DFT results

At the HSE06@PBE level, ordered InP$_{0.5}$As$_{0.5}$ in P3m1 (-1% uniaxial strain along [0001]) shows a calculated direct band gap of 0.852 eV.
According to PBE+U, Gd$_{3}$RhGeSi in Pnma has a cell parameter a of 11.71 Å, a cell parameter along the b axis of 4.205 Å and a unit-cell parameter c of 11.55 Å.
According to PBE, NaMn$_{7}$O$_{7}$F in P3m1 (+1.6% uniaxial strain along [0001]) (remark: not the ground state) has a V/N of 14.2 Å³/atom.
At the PBE level, monoclinic ZnWO$_{4}$ (+2% uniaxial strain along [010], other dimensions held) (remark: doubtful: the differences between the cells may be largely numerical noise or rounding) shows an electron effective mass of 1.20 mₑ.
At the PBEsol level, MnFeCo$_{3}$Ni$_{3}$ in P-4m2 (+3.6% biaxial strain in the (001) plane) shows a cell parameter a of 3.638 Å, a unit-cell parameter c of 6.577 Å, a crystallographic density D$_{x}$ of 8.847 g/cc, a ⟨d$_{NN}$⟩ of 2.436 Å, a shortest center-to-vertex distance in the Ni coordination polyhedron of 2.444 Å and a first-shell Ni bond distance (max.) of 2.572 Å.
According to PBEsol, AgAu$_{4}$In in P-6m2 has a crystallographic density D$_{x}$ of 15.74 g/cc, a ⟨d$_{NN}$⟩ of 2.727 Å, a cell parameter a of 4.677 Å, a unit-cell parameter c of 5.627 Å and a mean first-shell distance at the Au site of 2.966 Å.
At the BLYP level, pyrite-type OsS$_{2}$ (remark: doubtful) shows an average DOS within approximately ±0.4 eV of the Fermi level of 0.083 states/eV per atom.
At the PBE level, Mn$_{2}$GaSn$_{2}$ in Cmce shows a V/N of 17.4 Å³/atom.
At the PBE level, Ca2LaNbO6 in Fm-3m (remark: doubtful) shows a direction-averaged hole mass m$_{h}$ (harmonic mean) of 3.567 mₑ.
At the PBEsol level, Sn5Ge3 in P-43m shows an average DOS within approximately ±0.2 eV of the Fermi level of 0.060 states/eV per atom.
According to rSCAN, InAl2Sb3 in Cm (remark: doubtful: it includes the strain energy of another functional's geometry) has an energy relative to the Cm ordering with 50% unlike pairs of 7.692 meV/atom.
At the PW91 level, HfPt$_{5}$ in F-43m (at 10 GPa) shows an average DOS within approximately ±0.2 eV of the Fermi level of 0.517 states/eV per atom.